{"formula": "gaseous HfF2(NMe2)2", "case": "name: bis(dimethylamido)difluorohafnium", "xc": "ωB97M-V//ωB97X-D3(BJ)", "remark": "the ion is at best metastable", "Hf 5d share of the extra electron's orbital in the relaxed anion [%]": 40, "Hf 6s share of the extra electron's orbital in the relaxed anion [%]": 36, "N 2p share of the extra electron's orbital in the relaxed anion [%]": 7, "share of the extra electron's orbital in the relaxed anion that lies outside the free atoms' occupied shells [%]": 12, "root-mean-square radius of the extra electron's orbital in the relaxed anion [Å]": 2.0}
{"formula": "gaseous HfHF3", "case": "name: trifluorohydridohafnium", "xc": "ωB97M-V//ωB97X-D3(BJ)", "Hf 5d share of the extra electron's orbital in the relaxed anion [%]": 54, "Hf 6s share of the extra electron's orbital in the relaxed anion [%]": 29, "H 1s share of the extra electron's orbital in the relaxed anion [%]": 4, "share of the extra electron's orbital in the relaxed anion that lies outside the free atoms' occupied shells [%]": 10, "root-mean-square radius of the extra electron's orbital in the relaxed anion [Å]": 1.9}
{"formula": "gaseous Hf(MeCp)2(OMe)", "case": "name: methoxobis(methylcyclopentadienyl)hafnium", "xc": "ωB97M-V//ωB97X-D3(BJ)", "remark": "more diffuse functions might bind the anion more", "Hf 5d share of the extra electron's orbital in the relaxed anion [%]": 55, "C 2p share of the extra electron's orbital in the relaxed anion [%]": 26, "Hf 6s share of the extra electron's orbital in the relaxed anion [%]": 13, "root-mean-square radius of the extra electron's orbital in the relaxed anion [Å]": 2.2}
{"formula": "gaseous HfCp2(OH)", "case": "name: bis(cyclopentadienyl)(hydroxo)hafnium", "xc": "ωB97M-V//ωB97X-D3(BJ)", "remark": "more diffuse functions might bind the anion more; the ion is at best metastable", "Hf 5d share of the extra electron's orbital in the relaxed anion [%]": 55, "C 2p share of the extra electron's orbital in the relaxed anion [%]": 26, "Hf 6s share of the extra electron's orbital in the relaxed anion [%]": 13, "root-mean-square radius of the extra electron's orbital in the relaxed anion [Å]": 2.2}